Computed values

With r2SCAN+rVV10, we obtain for a (001)-oriented monoclinic VMo2 surface [No. 12] (film 4.4 angstroms in thickness) a work function of 4.62 eV.
With vdW-DF2, we obtain for a thin (100)-oriented layer of Zr2ZnAl (approximately 11 Å in thickness, {110}-oriented in the parent tetragonal frame, thallium in place of the outermost aluminum) a work function of 4.15 eV.
With DFT-PBEsol, we obtain for a (11-20)-oriented rhombohedral MgLaSc2Pd4 surface [No. 166] (film 11.4 angstroms in thickness) a work function of 3.62 eV.
Calculations on a (10-11) film of MgAg3Ga3 (about 13 Å thick (on the ordered crystal's own axes)) with WC yield a work function of 4.27 eV.
Calculations on a (101)-oriented tetragonal Rh5Cu surface [No. 123] (film 10.4 angstroms in thickness) with r2SCAN+SOC yield a work function of 4.67 eV.
With DFT-PBEsol, we obtain for a (110)-oriented tetragonal Ir3Pt surface [No. 123] (film 5.8 angstroms in thickness) a work function of 5.56 eV.
With vdW-DF-cx, we obtain for the (10-10) surface of La6IrSn2 [P-62m] (7.3 Å film) a work function of 1.95 eV.
With hybrid DFT (HSE06), we obtain for a (10-11)-oriented rhombohedral VW8Mo4 surface [No. 166] (film 11.4 angstroms in thickness) a work function of 4.03 eV.
With DFT-PBEsol, we obtain for a thin (010)-oriented layer of Pd6AuZn2 (approximately 11 Å in thickness, {001}-oriented with respect to the parent tetragonal axes) a work function of 5.07 eV.
With mBEEF, we obtain for a (11-20)-oriented hexagonal NbCu2 surface [No. 191] (film 10.6 angstroms in thickness) a work function of 4.69 eV.
Calculations on a (100)-oriented tetragonal Hf2WSi2 surface [No. 127] (film 16.5 angstroms in thickness) with rVV10 yield a work function of 4.33 eV.
With vdW-DF-cx, we obtain for a (001)-oriented orthorhombic HfCrP surface [No. 62] (film 11.2 angstroms in thickness) a work function of 3.67 eV.
With r2SCAN+SOC, we obtain for a (11-20)-oriented trigonal La3P2S surface [No. 164] (film 6.3 angstroms in thickness) a work function of 2.75 eV.
Calculations on the (010) surface of Mo2P3As [Cm] (9.4 Å film) with hybrid DFT (HSE06) yield a work function of 4.23 eV.
With rev-vdW-DF2, we obtain for the (110) surface of Zr4Ru [I4/m] (11.0 Å film) a work function of 3.79 eV.
Calculations on the (10-10) surface of YbNiAl [P-62m] (5.7 Å film) with DFT (r2SCAN) yield a work function of 2.95 eV.
With DFT (LDA), we obtain for vanadium at the Hf position (next to 6 S) in a sheet of Hf2SnS5Se (1 out of 6) a work function of 6.18 eV.
Calculations on the (10-11) surface of Y4RuIr2 [R-3m] (8.1 Å film) with HSEsol yield a work function of 2.68 eV.
Calculations on the (11-20) surface of Hf3NbAl2 [P-3m1] (9.5 Å film) with DFT-PBEsol yield a work function of 4.40 eV.
Calculations on the (11-20) surface of Zr3C2 [R-3m] (5.0 Å film) with DFT (r2SCAN) yield a work function of 3.07 eV.
With DFT (r2SCAN), we obtain for a (311)-oriented L12 NbRh3 surface (film 5.8 angstroms in thickness) a work function of 4.22 eV.
Calculations on a (001)-oriented tetragonal CaMg4Pd2 surface [No. 136] (film 11.0 angstroms in thickness) with SCAN+rVV10 yield a work function of 3.83 eV.
Calculations on a (110)-oriented tetragonal MnNiN2 surface [No. 122] (film 4.5 angstroms in thickness) with DFT (r2SCAN) yield a work function of 4.83 eV.
With vdW-DF3-opt1, we obtain for a (110)-oriented cubic NiCuZnAl surface [No. 216] (film 4.1 angstroms in thickness) a work function of 4.61 eV.
With HSEsol, we obtain for a free-standing 2D crystal of monoclinic W2O3I4 [No. 12] (2-layer) a work function of 4.87 eV.
Calculations on a (100)-oriented monoclinic Ca2Pd2Ga surface [No. 15] (film 9.5 angstroms in thickness) with rev-vdW-DF2 yield a work function of 3.26 eV.
Calculations on a (10-10)-oriented Ti2GaC MAX phase surface (film 7.9 angstroms in thickness) with DFT-PBEsol yield a work function of 3.93 eV.
Calculations on a (11-20)-oriented rhombohedral SrMgPd4Sn2 surface [No. 166] (film 4.5 angstroms in thickness) with DFT (r2SCAN) yield a work function of 3.76 eV.
With DFT (r2SCAN), we obtain for the (10-10) surface of La3Pt2NiSn3 [P-62m] (6.6 Å film) a work function of 2.66 eV.
Calculations on a (11-20)-oriented trigonal BaMoSbO6 surface [No. 149] (film 8.1 angstroms in thickness) with DFT (r2SCAN) yield a work function of 7.14 eV.
With hybrid DFT (HSE06), we obtain for a thin (10-10)-oriented layer of AuCu5 (film thickness ca. 12 Å, Miller–Bravais indices {11-20} in the hexagonal parent, Ag substitution at the outermost Cu positions) a work function of 4.07 eV.
Calculations on the (100) surface of BaTiRhP2 [I-4m2] (3.9 Å film) with BEEF-vdW yield a work function of 3.94 eV.